Computed values

* NaTa₃O₈ (space group Ibam, orthorhombic), carriers: electrons: hybrid DFT (HSE06) minimum vertical separation between the two lowest conduction bands near the CBM (HSE06, up to 5 eV) 0.84 eV
* Pr3GaO6 (space group Cmc21): hybrid DFT (HSE06) (remark: without spin-orbit coupling) minimum vertical separation between the two lowest conduction bands near the CBM (HSE06, up to 5 eV) 0.75 eV
* Hg₂SiO₄ (space group Pnma, orthorhombic): hybrid DFT (HSE06) minimum vertical separation between the two lowest conduction bands near the CBM (HSE06, up to 5 eV) 1.47 eV
* BaGa2B2O7 (space group Cmcm): hybrid DFT (HSE06) minimum vertical separation between the two lowest conduction bands near the CBM (HSE06, up to 5 eV) 2.02 eV
* Ca₃CdO₄ (space group Cmmm, orthorhombic): hybrid DFT (HSE06) minimum vertical separation between the two lowest conduction bands near the CBM (HSE06, up to 5 eV) 1.66 eV
* Y2Ge2O7 (space group P41212), carriers: electrons: hybrid DFT (HSE06) minimum vertical separation between the two lowest conduction bands near the CBM (HSE06, up to 5 eV) 1.10 eV
* BaSr₂MgSi₂O₈ (space group P3̄m1, trigonal): hybrid DFT (HSE06) minimum vertical separation between the two lowest conduction bands near the CBM (HSE06, up to 5 eV) 0.60 eV
* Zr₃O₃N₂ (space group Cmcm, orthorhombic): hybrid DFT (HSE06) minimum vertical separation between the two lowest conduction bands near the CBM (HSE06, up to 5 eV) 0.00 eV